Computed values

crystal, functional, remark, relative energy E_rel (reference: Cmm2 structure) [meV/atom]
B2 MoW, optB88-vdW, doubtful: it includes the strain energy of another functional's geometry, -8